Calculated properties

Compound; Case; Theory; Remark; Result
the reaction ZrBr4* + AlH3* → AlH3Br* + ZrBr3* on Al-terminated D023-ZrAl3(110); -; harmonic transition-state theory on optB88-vdW//rev-vdW-DF2; "the same calculation in rev-vdW-DF2 missed its lab check on barriers; the barrier may be too low, as DFT didn't follow the whole path; a much lower path may exist"; "log10 of the forward rate coefficient in s⁻¹ per surface site at 200 °C, for unit coverages of the reactants -3.0; log10 of the forward rate coefficient in s⁻¹ per surface site at 300 °C, for unit coverages of the reactants -0.2; log10 of the forward rate coefficient in s⁻¹ per surface site at 400 °C, for unit coverages of the reactants 1.7; log₁₀(k_−1/s⁻¹), reverse step, per site with θ = 1 for each reacting adsorbate, T = 300 °C 5.4"
reaction HCOOH* → HCO* + OH* on Rh(111) precovered with 1.9 (MeCp) per nm²; 1.57 nm² cell; harmonic transition-state theory on rev-vdW-DF2; this method missed its lab check on clean surfaces' barriers; "log10 of the forward rate constant in s⁻¹ at 200 °C 8.6; log10 of the forward rate constant in s⁻¹ at 300 °C 9.2; log10 of the forward rate constant in s⁻¹ at 400 °C 9.7; log₁₀(k_−1/s⁻¹), reverse step, per site with θ = 1 for each reacting adsorbate, T = 300 °C 7.6"
reaction Ni(Cp)* → Ni* + (Cp)* on Ni/Si-terminated NiSi(111) precovered with 10.4 O per nm²; 1.16 nm² cell; harmonic transition-state theory on RPBE//rev-vdW-DF2; "the surface itself rearranges; the layer rearranges into a lower form than its reference; an adsorbed state may be short-lived; the layer has a lower arrangement that the search missed; the saddle has no imaginary mode on a rigid slab; counts from the reactant's rearranged layer; the top may be too high, as its layer is in a higher form than the reactant's; the search may have missed a lower arrangement of the layer; may include a further rebuilding of the surface"; "log10 of the forward rate constant in s⁻¹ at 200 °C 9.5; log10 of the forward rate constant in s⁻¹ at 300 °C 10.0; log10 of the forward rate constant in s⁻¹ at 400 °C 10.4"
OH_ads → H_ads + O_ads on O-precovered Ir(211), with 9.1 × 10^14 O atoms/cm² already on the surface; 1.09 nm² cell; harmonic transition-state theory on optB88-vdW//rev-vdW-DF2; "the same calculation in rev-vdW-DF2 missed its lab check on clean surfaces' barriers; the layer rearranges into a higher form than its reference, and a lower one may exist; the layer has a lower arrangement that the search missed; the search may have missed a lower arrangement of the layer"; "log10 of the forward rate constant in s⁻¹ at 200 °C 0.4; log10 of the forward rate constant in s⁻¹ at 300 °C 2.6; log10 of the forward rate constant in s⁻¹ at 400 °C 4.1"
elementary step *SiBrI → *SiBr + *I on tetragonal-phase MoSi₂(110) with mixed Mo/Si termination; -; harmonic transition-state theory on optB88-vdW//rev-vdW-DF2; "the same calculation in rev-vdW-DF2 missed its lab check on barriers; no saddle, as the path falls straight to the products"; "log10 of the forward rate constant in s⁻¹ at 200 °C 11.7; log10 of the forward rate constant in s⁻¹ at 300 °C 11.8; log10 of the forward rate constant in s⁻¹ at 400 °C 12.0; log₁₀(k_−1/s⁻¹), reverse step, per site with θ = 1 for each reacting adsorbate, T = 300 °C 10.7"
reaction Ni(tmeda)Cl2* + Al* → Ni(tmeda)Cl* + AlCl* on Al/Ni-terminated NiAl(110) precovered with 12.2 Al per nm²; 1.64 nm² cell, tmeda: tetramethylethylenediamine; harmonic transition-state theory on rev-vdW-DF2; "this method missed its lab check on clean surfaces' barriers; an adsorbed state may be short-lived; it may split as it lands; the surface itself rearranges; may be too fast, as any rise to the separated fragments isn't counted"; "log10 of the forward rate coefficient in s⁻¹ per surface site at 200 °C, for unit coverages of the reactants 8.0; log10 of the forward rate coefficient in s⁻¹ per surface site at 300 °C, for unit coverages of the reactants 8.7; log10 of the forward rate coefficient in s⁻¹ per surface site at 400 °C, for unit coverages of the reactants 9.2"
the reaction Ti(CH3)Cl3* + Al* → Ti(CH3)Cl2* + AlCl* on Al-terminated Al3Ti(110) precovered with 17.1 Al per nm²; 1.4 nm² cell; harmonic transition-state theory on r2SCAN+rVV10//rev-vdW-DF2; "the same calculation in rev-vdW-DF2 missed its lab check on clean surfaces' barriers; the surface itself rearranges; the layer rearranges into a higher form than its reference, and a lower one may exist; the program warned about an electronic state; the barrier may be too low, as DFT didn't follow the whole path; DFT didn't follow the whole path; may be too fast, as any rise to the separated fragments isn't counted"; "log10 of the forward rate coefficient in s⁻¹ per surface site at 200 °C, for unit coverages of the reactants 13.0; log10 of the forward rate coefficient in s⁻¹ per surface site at 300 °C, for unit coverages of the reactants 13.1; log10 of the forward rate coefficient in s⁻¹ per surface site at 400 °C, for unit coverages of the reactants 13.0"
reaction (CH3)2NNH2* → N(CH3)2* + NH2* on Mo(110) precovered with 1.1 PhMe per nm²; 1.75 nm² cell; harmonic transition-state theory on RPBE//rev-vdW-DF2; may be too fast, as any rise to the separated fragments isn't counted; "log10 of the forward rate constant in s⁻¹ at 200 °C 10.7; log10 of the forward rate constant in s⁻¹ at 300 °C 11.2; log10 of the forward rate constant in s⁻¹ at 400 °C 11.6"
elementary step Si₃H₈* → SiH₃SiH₂SiH₂* + H* on the Si-terminated (101̄2) surface of NbSi₂ at a preadsorbed Si coverage of 13.7 nm⁻²; 1.53 nm² cell; harmonic transition-state theory on optB88-vdW//rev-vdW-DF2; "the same calculation in rev-vdW-DF2 missed its lab check on clean surfaces' barriers; the layer has a lower arrangement that the search missed"; "log10 of the forward rate constant in s⁻¹ at 200 °C 4.2; log10 of the forward rate constant in s⁻¹ at 300 °C 5.5; log10 of the forward rate constant in s⁻¹ at 400 °C 6.4; log₁₀(k_−1/s⁻¹), reverse step, per site with θ = 1 for each reacting adsorbate, T = 300 °C -2.0; log10 of the reaction probability per incident gas molecule at 300 °C -4.9"
reaction Ru(acac)3* → Ru(acac)2* + acac* on Al-terminated RuAl(100) precovered with 22.3 Ru per nm²; 1.61 nm² cell, acac: acetylacetonate; harmonic transition-state theory on RPBE//rev-vdW-DF2; "the barrier may be too high, as the path starts above the reactants' lowest state; the search may have missed a lower arrangement of the layer; only an estimate, as no saddle converged; may be too fast, as any rise to the separated fragments isn't counted"; "log10 of the forward rate constant in s⁻¹ at 200 °C 13.0; log10 of the forward rate constant in s⁻¹ at 300 °C 13.1; log10 of the forward rate constant in s⁻¹ at 400 °C 13.1; log10 of the reaction probability per incident gas molecule at 300 °C 0.0"
CH₃NC(CH₃)O* → CH₃CNCH₃* + O* on Cu(111); -; harmonic transition-state theory on RPBE//rev-vdW-DF2; -; "log10 of the forward rate constant in s⁻¹ at 200 °C -9.8; log10 of the forward rate constant in s⁻¹ at 300 °C -5.9; log10 of the forward rate constant in s⁻¹ at 400 °C -3.2; log₁₀(k_−1/s⁻¹), reverse step, per site with θ = 1 for each reacting adsorbate, T = 300 °C 7.4"
decomposition of surface-bound cyclo[CH(SiI)CHCHCHCH] to surface cyclopentadienyl and surface SiI on Mo₅Si₃(110) terminated by Si; -; harmonic transition-state theory on r2SCAN+rVV10//rev-vdW-DF2; "the same calculation in rev-vdW-DF2 missed its lab check on barriers; a bond is so stretched that an adsorbate may be little more than its pieces; the barrier may be far too high, as the path may not begin at the reactant's lowest pose"; "log10 of the forward rate constant in s⁻¹ at 200 °C 3.2; log10 of the forward rate constant in s⁻¹ at 300 °C 5.1; log10 of the forward rate constant in s⁻¹ at 400 °C 6.5"
Ni(tmeda)Cl₂* + AlH₂* → Ni(tmeda)Cl* + AlH₂Cl* on Al-terminated Ni₂Al₃(101̄1); tmeda: tetramethylethylenediamine; harmonic transition-state theory on RPBE//rev-vdW-DF2; a lower path, on which other bonds change too, may exist; "log10 of the forward rate coefficient in s⁻¹ per surface site at 200 °C, for unit coverages of the reactants 6.4; log10 of the forward rate coefficient in s⁻¹ per surface site at 300 °C, for unit coverages of the reactants 7.6; log10 of the forward rate coefficient in s⁻¹ per surface site at 400 °C, for unit coverages of the reactants 8.4; log₁₀(k_−1/s⁻¹), reverse step, per site with θ = 1 for each reacting adsorbate, T = 300 °C 1.0"
reaction SiH3N(CH3)2* → N(CH3)2* + SiH3* on Ni-terminated δ-Ni2Si(100) (axes b < a < c) precovered with 22.9 Ni per nm²; 1.05 nm² cell; harmonic transition-state theory on r2SCAN+rVV10//rev-vdW-DF2; "the same calculation in rev-vdW-DF2 missed its lab check on clean surfaces' barriers; may include the slab's own magnetism; a pose with a barely broken bond is lower; an adsorbed state may be short-lived; it may split as it lands; may be too fast, as any rise to the separated fragments isn't counted"; "log10 of the forward rate constant in s⁻¹ at 200 °C -0.2; log10 of the forward rate constant in s⁻¹ at 300 °C 2.0; log10 of the forward rate constant in s⁻¹ at 400 °C 3.6"
the reaction Cu(CH3C(O)CHC(CH2)O)* → Cu* + CH3C(O)CHC(CH2)O* on Al/Cu-terminated θ-CuAl2(101); -; harmonic transition-state theory on RPBE//rev-vdW-DF2; no saddle, as the path falls straight to the products; "log10 of the forward rate constant in s⁻¹ at 200 °C 11.4; log10 of the forward rate constant in s⁻¹ at 300 °C 11.6; log10 of the forward rate constant in s⁻¹ at 400 °C 11.8; log₁₀(k_−1/s⁻¹), reverse step, per site with θ = 1 for each reacting adsorbate, T = 300 °C 9.2"
CNH* → CN* + H* on Al/Cu-terminated η2-CuAl(001) (axes b < c < a); -; harmonic transition-state theory on r2SCAN+rVV10//rev-vdW-DF2; the same calculation in rev-vdW-DF2 missed its lab check on barriers; "log10 of the forward rate constant in s⁻¹ at 200 °C 5.4; log10 of the forward rate constant in s⁻¹ at 300 °C 7.0; log10 of the forward rate constant in s⁻¹ at 400 °C 8.2; log₁₀(k_−1/s⁻¹), reverse step, per site with θ = 1 for each reacting adsorbate, T = 300 °C -0.3"